HSE06+D3(BJ) run on titanium platinum selenide (Ti2Pt3Se10) [C2/m], 2D sheet, N = 2 layers finished: calculated energy band gap = 0.7 eV
HISS+SOC run on lanthanum monogermanide (LaGe) [Pnma] finished: DOS near E_F (about ±0.4 eV) = 0.585 states/eV per atom